Simulation summary

r2SCAN meta-GGA gives an In atom (with a share of the trapped electrons; neighbours O at 2.22, 2.27, 2.29, 2.31 and 2.31 Å; nearest metal Zn at 2.68 Å; 4.77 Å from the defect) at interstitial H (charge -1; as a hydroxyl; nearest metals Zn at 2.4 Å, Zn at 2.4 Å, In at 2.7 Å, In at 2.7 Å and Ga at 2.7 Å) in amorphous In-Ga-Zn-O (In:Ga:Zn = 5:1:3) (remark: a learned potential made the glass; it may ionize in a larger cell; metals trap two of the electrons, and in HSE06 such forms are almost never as stable as charge +1) a change in s-orbital occupation in the atomic sphere relative to the same atom in the defect-free structure of 0.11. r2SCAN meta-GGA predicts that an In atom (with a share of the trapped electrons; neighbours O at 2.16, 2.19, 2.19, 2.25 and 2.55 Å; nearest metal Zn at 2.63 Å; 2.0 Å from the defect) at an O vacancy (charge 0; the missing O was bonded to 1 In, 1 Ga and 2 Zn; nearest metals Zn at 1.8 Å, Ga at 1.9 Å, In at 2.0 Å, Zn at 2.5 Å and Zn at 3.7 Å) in a-InGaZnO$_{4}$ (cooling rate 270 K/ps) (remark: a learned potential made the glass) has a change in s-orbital occupation in the atomic sphere relative to the same atom in the defect-free structure of 0.06. r2SCAN meta-GGA predicts that an In atom (with a share of the trapped electrons; neighbours O at 2.18, 2.22, 2.34, 2.35 and 2.51 Å; nearest metal Ga at 3.11 Å; 2.2 Å from the defect) at an O vacancy holding one H (charge -1; as H on metal; the missing O was bonded to 1 In and 2 Ga; nearest metals Ga at 1.9 Å, Ga at 2.0 Å, In at 2.2 Å, In at 3.1 Å and Ga at 3.2 Å) in amorphous indium gallium oxide with an atomic In:Ga ratio of 1:1 (remark: a learned potential made the glass; it may ionize in a larger cell; metals trap two of the electrons, and in HSE06 such forms are almost never as stable as charge +1) has a change in s-orbital occupation in the atomic sphere relative to the same atom in the defect-free structure of 0.15. r2SCAN meta-GGA predicts that an In atom (with a share of the trapped electrons; neighbours O at 2.17, 2.17, 2.18 and 2.35 Å; nearest metal Zn at 2.91 Å; 5.68 Å from the defect) at interstitial H (charge -1; as a hydroxyl; nearest metals Ga at 2.3 Å, Zn at 2.4 Å, Zn at 2.7 Å, Zn at 2.8 Å and In at 3.0 Å) in amorphous In-Ga-Zn-O (In:Ga:Zn = 1:3:6) (remark: a learned potential made the glass; metals trap two of the electrons, and in HSE06 such forms are almost never as stable as charge +1) has a change in s-orbital occupation in the atomic sphere relative to the same atom in the defect-free structure of 0.09. r2SCAN meta-GGA gives an In atom (with a share of the trapped electrons; neighbours O at 2.09, 2.22, 2.25 and 2.47 Å; nearest metal Zn at 2.91 Å; 3.88 Å from the defect) at an O vacancy holding one H (charge -1; as H on metal; the missing O was bonded to 1 In and 3 Zn; nearest metals Zn at 2.0 Å, Zn at 2.1 Å, Zn at 2.4 Å, In at 2.5 Å and Zn at 3.1 Å) in amorphous In-Zn oxide (In:Zn = 1:3) (remark: a learned potential made the glass; it may ionize in a larger cell; metals trap two of the electrons, and in HSE06 such forms are almost never as stable as charge +1; includes a lasting rearrangement of the glass) a change in s-orbital occupation in the atomic sphere relative to the same atom in the defect-free structure of 0.20. r2SCAN meta-GGA predicts that a Ga atom (with a share of the trapped electrons; neighbours O at 1.82, 1.83 and 1.91 Å; nearest metal Ga at 2.48 Å; 3.33 Å from the defect) at an O vacancy holding one H (charge -1; as H on metal; the missing O was bonded to 1 In, 1 Ga and 1 Zn; nearest metals Zn at 1.9 Å, In at 2.2 Å, Ga at 2.4 Å, Ga at 3.0 Å and Ga at 3.4 Å) in amorphous In-Ga-Zn oxide (In:Ga:Zn = 2:1:1) (remark: a learned potential made the glass; metals trap two of the electrons, and in HSE06 such forms are almost never as stable as charge +1; includes a lasting rearrangement of the glass) has a change in s-orbital occupation in the atomic sphere relative to the same atom in the defect-free structure of 0.07. r2SCAN meta-GGA gives a Ga atom (with a share of the trapped electrons; neighbours O at 1.87, 1.91 and 1.95 Å; nearest metal Ga at 2.52 Å; 1.26 Å from the defect) at an O vacancy (charge 0; the missing O was bonded to 3 Ga; nearest metals Ga at 1.3 Å, Ga at 1.7 Å, Ga at 2.4 Å, Ga at 3.3 Å and Ga at 3.7 Å) in Ga$_{2}$O$_{3}$ in the amorphous phase (remark: a learned potential made the glass) a change in s-orbital occupation in the atomic sphere relative to the same atom in the defect-free structure of 0.16. r2SCAN meta-GGA gives an In atom (with a share of the trapped electrons; neighbours O at 2.21, 2.21, 2.26, 2.30 and 2.37 Å; nearest metal In at 3.22 Å; 1.79 Å from the defect) at an O vacancy (charge 0; the missing O was bonded to 3 In; nearest metals In at 1.7 Å, In at 1.8 Å, In at 2.8 Å, In at 3.3 Å and In at 3.7 Å) in amorphous indium zinc oxide with an atomic In:Zn ratio of 2:1 (remark: a learned potential made the glass) a change in s-orbital occupation in the atomic sphere relative to the same atom in the defect-free structure of 0.08. r2SCAN meta-GGA gives a Zn atom (with a share of the trapped electrons; neighbours O at 1.94 and 2.10 Å; nearest metal Zn at 2.59 Å; 2.65 Å from the defect) at interstitial H (charge -1; as a hydroxyl; nearest metals Zn at 2.5 Å, Zn at 2.6 Å, In at 2.7 Å, In at 2.9 Å and Zn at 2.9 Å) in amorphous In-Ga-Zn-O (In:Ga:Zn = 2:1:3) (remark: a learned potential made the glass; it may ionize in a larger cell; metals trap two of the electrons, and in HSE06 such forms are almost never as stable as charge +1) a change in s-orbital occupation in the atomic sphere relative to the same atom in the defect-free structure of 0.11. r2SCAN meta-GGA gives an In atom (with a share of the trapped electrons; neighbours O at 2.09, 2.17, 2.19 and 2.38 Å; nearest metal In at 2.78 Å; 2.77 Å from the defect) at interstitial H (charge -1; as a hydroxyl; nearest metals Zn at 2.4 Å, In at 2.6 Å, In at 2.8 Å, In at 2.9 Å and In at 3.1 Å) in amorphous In-Ga-Zn-O (In:Ga:Zn = 5:1:6) (remark: a learned potential made the glass; metals trap two of the electrons, and in HSE06 such forms are almost never as stable as charge +1; includes a lasting rearrangement of the glass) a change in s-orbital occupation in the atomic sphere relative to the same atom in the defect-free structure of 0.11. r2SCAN meta-GGA predicts that a Ga atom (with a share of the trapped electrons; neighbours O at 1.94 and 1.94 Å; H at 1.76 Å; nearest metal In at 2.77 Å; 1.76 Å from the defect) at an O vacancy holding one H (charge -1; as H on metal; the missing O was bonded to 3 In and 1 Ga; nearest metals In at 2.1 Å, Ga at 2.2 Å, In at 2.5 Å, In at 2.7 Å and In at 3.7 Å) in amorphous In-Ga oxide (In:Ga = 3:1) (remark: a learned potential made the glass; it may ionize in a larger cell; metals trap two of the electrons, and in HSE06 such forms are almost never as stable as charge +1) has a change in s-orbital occupation in the atomic sphere relative to the same atom in the defect-free structure of 0.17. r2SCAN meta-GGA gives a Zn atom (with a share of the trapped electrons; neighbours O at 1.93, 2.01 and 2.04 Å; nearest metal Zn at 2.47 Å; 2.51 Å from the defect) at interstitial H (charge -1; as a hydroxyl; nearest metals Ga at 2.3 Å, Zn at 2.4 Å, Zn at 2.5 Å, Ga at 2.6 Å and In at 2.8 Å) in amorphous In-Ga-Zn-O (In:Ga:Zn = 1:1:2) (remark: a learned potential made the glass; metals trap two of the electrons, and in HSE06 such forms are almost never as stable as charge +1; includes a lasting rearrangement of the glass) a change in s-orbital occupation in the atomic sphere relative to the same atom in the defect-free structure of 0.08. r2SCAN meta-GGA gives an In atom (with a share of the trapped electrons; neighbours O at 2.08, 2.13, 2.19, 2.29 and 2.42 Å; nearest metal In at 3.03 Å; 2.13 Å from the defect) at an O vacancy (charge 0; the missing O was bonded to 4 In; nearest metals In at 1.9 Å, In at 2.1 Å, In at 2.2 Å, In at 2.6 Å and In at 3.6 Å) in amorphous indium gallium oxide with an atomic In:Ga ratio of 2:1 (remark: a learned potential made the glass; it may ionize in a larger cell) a change in s-orbital occupation in the atomic sphere relative to the same atom in the defect-free structure of 0.06. r2SCAN meta-GGA gives an In atom (with a share of the trapped electrons; neighbours O at 2.13, 2.23, 2.26, 2.26 and 2.31 Å; nearest metal In at 2.75 Å; 2.09 Å from the defect) at an O vacancy holding one H (charge -1; as H on metal; the missing O was bonded to 3 In; nearest metals In at 1.4 Å, In at 2.1 Å, In at 2.3 Å, Zn at 2.9 Å and Zn at 3.3 Å) in amorphous In-Ga-Zn oxide (In:Ga:Zn = 4:2:3) (remark: a learned potential made the glass; it may ionize in a larger cell; metals trap two of the electrons, and in HSE06 such forms are almost never as stable as charge +1) a change in s-orbital occupation in the atomic sphere relative to the same atom in the defect-free structure of 0.10. r2SCAN meta-GGA predicts that an In atom (with a share of the trapped electrons; neighbours O at 2.20, 2.21 and 2.23 Å; H at 2.44 Å; nearest metal In at 2.96 Å; 1.91 Å from the defect) at an O vacancy holding one H (charge -1; as H on metal; the missing O was bonded to 4 In; nearest metals In at 1.9 Å, In at 2.2 Å, In at 2.3 Å, In at 2.7 Å and Zn at 2.9 Å) in amorphous indium zinc oxide with an atomic In:Zn ratio of 1:2 (remark: a learned potential made the glass; it may ionize in a larger cell; metals trap two of the electrons, and in HSE06 such forms are almost never as stable as charge +1) has a change in s-orbital occupation in the atomic sphere relative to the same atom in the defect-free structure of 0.22. r2SCAN meta-GGA predicts that an In atom (with a share of the trapped electrons; neighbours O at 2.07, 2.13 and 2.32 Å; nearest metal In at 2.99 Å; 2.37 Å from the defect) at an O vacancy holding one H (charge -1; as H on metal; the missing O was bonded to 3 In; nearest metals In at 2.1 Å, In at 2.4 Å, In at 2.5 Å, In at 3.2 Å and In at 3.6 Å) in amorphous In2O3 (remark: a learned potential made the glass; it may ionize in a larger cell; metals trap two of the electrons, and in HSE06 such forms are almost never as stable as charge +1; includes a lasting rearrangement of the glass) has a change in s-orbital occupation in the atomic sphere relative to the same atom in the defect-free structure of 0.22.